First-principles data

## surface reaction MoCl$_{4}$_ads → MoCl$_{3}$_ads + Cl_ads on Mo(110) with 7.1 × 10¹⁴ cm⁻² of preadsorbed NH, 1.12 nm² cell
harmonic transition-state theory on r2SCAN+rVV10//rev-vdW-DF2 results
remark: the same calculation in rev-vdW-DF2 missed its lab check on clean surfaces' barriers; the layer rearranges into a higher form than its reference, and a lower one may exist; it may split as it lands; the layer has a lower arrangement that the search missed; the barrier may be far too high, as the path may not begin at the reactant's lowest pose; the search may have missed a lower arrangement of the layer; may be too fast, as any rise to the separated fragments isn't counted
log10(k$_{f}$/s⁻¹) at 200 °C: 8.2
log10(k$_{f}$/s⁻¹) at 300 °C: 9.0
log10(k$_{f}$/s⁻¹) at 400 °C: 9.6

## the reaction Ru(EtCp)(dmpd)* → Ru(cyclo[C(CHCH3)CHCHCHCH])(dmpd)* + H* on Ru(0001) precovered with 3.8 NH per nm², 1.59 nm² cell, dmpd: 2,4-dimethylpentadienyl
harmonic transition-state theory on r2SCAN+rVV10//rev-vdW-DF2 results
remark: the same calculation in rev-vdW-DF2 missed its lab check on clean surfaces' barriers; may be too fast, as any rise to the separated fragments isn't counted
log10(k$_{f}$/s⁻¹) at 200 °C: 8.3
log10(k$_{f}$/s⁻¹) at 300 °C: 9.1
log10(k$_{f}$/s⁻¹) at 400 °C: 9.7